Formula & System & Theory & Remark & Bulk-to-segregation-site energy difference for the solute, substitutional in bulk CuAl$_{2}$ as reference (negative = exothermic segregation) [eV] \\
\hline
Al in place of Cu at the Σ = 5 (310) symmetric tilt grain boundary (tilt axis [001]) in θ-CuAl$_{2}$ & Cu-site substitution 2.0 Å off the boundary plane, one antisite per 0.91 nm² of boundary & DFT (r2SCAN) & not checked against measurements & -0.03 \\